Calculated properties

Within optB88-vdW//rev-vdW-DF2, CH3OH* → CH3O* + H* on Ir(100) (remark: not checked against measurements) is found to have a reaction energy at infinite separation of the adsorbed species of -0.45 eV.